With SevenNet-0 (machine-learned potential), we obtain for CrTiZrN3 [Imm2, orthorhombic] ((001)-plane biaxial strain: -2%) a total energy per atom referenced to zero strain of 8.968 meV/atom and a ⟨σ_∥⟩ (tension positive) of -6.668 GPa.
Experiment gives BiSbTe3 (R-3m) a hole mass of 0.14 m_e (single crystal, cyclotron mass, field normal to sample surface, p-type metallic sample, Shubnikov-de Haas oscillations). With GLLB-SC, we obtain for BiSbTe3 [C2] (remark: doubtful) a hole effective mass (harmonic mean over directions) of 0.392 m_0.
With revPBE, we obtain for zinc-blende gallium monoarsenide [F-43m, cubic] (uniaxially strained by -3% along [111]) a lowest optical phonon frequency at Γ (imaginary shown as negative) of 254.2 1/cm.
With DFT (PBE), we obtain for Nd2Fe4Al3C3 [Cmcm, orthorhombic] a cell volume per atom of 13.8 Å^3/atom.